Simulation summary

## interstitial Rh in a-SiN:H with 20 at.% H, energetically preferred site of each cell, arithmetic mean over cells
HSE06 on r2SCAN geometries results
remark: not checked against measurements; the glass is a bond-switching model
trap level E_t − E_v (+1/-1): 2.53 eV